DFT results

With r2SCAN, we obtain for an O atom (bonded to 2 Ga and 1 Zn; 3.34 Å from the defect) at an O vacancy (charge 0; the missing O was bonded to 1 Ga and 3 Zn; nearest metals Zn at 1.7 Å, Ga at 1.8 Å, Zn at 2.2 Å, Zn at 3.3 Å and Zn at 3.5 Å) in amorphous InGaZnO4 of low density (5.53 g/cm³) (remark: such values missed their lab check; a learned potential made the glass) a quadrupole coupling C_Q of ¹⁷O of 5.52 MHz and a field-gradient asymmetry η of 0.14.

With HSE06 on r2SCAN geometries, we obtain for an O atom (bonded to 3 In and 1 Ga; 3.23 Å from the defect) at interstitial H (charge -1; as a hydroxyl; nearest metals In at 2.6 Å, In at 2.8 Å, In at 2.9 Å, Ga at 3.0 Å and In at 3.1 Å) in amorphous multicomponent oxide with In, Ga and Zn cations in a mole ratio of 2:2:1 (remark: such values missed their lab check; a learned potential made the glass; the structure isn't a minimum in HSE06; metals trap two of the electrons, and in HSE06 such forms are almost never as stable as charge +1; includes a lasting rearrangement of the glass) a quadrupole coupling C_Q of ¹⁷O of 3.41 MHz.